derived from HSE06, and from the study of self-trapping (r2SCAN+rVV10, with the carrier's self-interaction removed) gives K2SnSe2S (space group C2/m) a calculated Eg − STH level depth of 1.16 eV. derived from HSE06, and from the study of self-trapping (r2SCAN+rVV10, with the carrier's self-interaction removed) gives KH2S3 (space group P1, triclinic) a calculated Eg − STH level depth of 1.57 eV.